Calculated properties

r2SCAN+rVV10 predicts that a Cl atom (in Cl3Hf; bonded to Hf; one of 3 alike) of reacted HfCl4 (split into Cl3HHfO (with OH from the slab, on O) and Cl (on Ge)) on (OH + H)/Ge(100)-(2×1) (one pair per dimer, all OH on one side of the row) (adsorbate coverage of 0.78 per nm²) (remark: other products may be lower) has a bond length Cl-Hf of 2.36 Å and a height above the adsorbate-free surface's top heavy atom of 2.9 Å.